Calculated properties

formula, symmetry, system, method, remark, result
PdPtGe, P63mc, "As substituting for Ge, 1 in 12", DFT (PBEsol), -, DOS near EF (about ±0.4 eV) 0.350 states/eV per atom
InGa5P3Sb3, No. 1, "neutral In_Sb (site 3 of 3), 24-atom cell, from the pure elements", PET-OMat-S (machine-learned potential), -, E_form 1.02 eV
(100) intermetallic Zr4IrGa surface, No. 97, 9.9 Å film, r2SCAN+SOC, -, surface energy 2.06 J/m2
intermetallic Mg2Co3Ga, No. 166, "neutral Ga_Co, 24-atom cell", HSE06 hybrid DFT, -, DOS near EF (about ±0.4 eV) 0.265 states/eV per atom; degree of spin polarisation around EF -9.17 %; total spin moment ms of the cell 20.07 Bohr magnetons; maximum site-projected spin moment 1.942 Bohr magnetons
MgV4S8, F-43m, "(001) surface, 9.7 Å film", HISS, "doubtful: the cells may be in different spin or electronic states, so their differences needn't come from the stated change", ionization potential 7.03 eV
intermetallic Ti2ZnSn, No. 139, -, r2SCAN meta-GGA, -, cell length a 4.052 Å; c lattice constant 8.290 Å
Al5Ga3As6Sb2, No. 8, -, GFN1-xTB (tight binding), -, ΔH_mix relative to Ga4As3Sb (Pm) and Al4As3Sb (Pm) -29.13 meV atom⁻¹
intermetallic TiFe4Au, No. 216, -, WC, doubtful, DOS near EF (about ±0.4 eV) 0.971 states/eV per atom; degree of spin polarisation around EF -32.57 %; maximum site-projected spin moment 2.027 Bohr magnetons